CdHgSSe (P3m1, trigonal) by HSEsol → mean electron mass 0.07 m_e
SiGe9 (I-4m2, tetragonal) by r²SCAN → energy of formation 0.01 eV/atom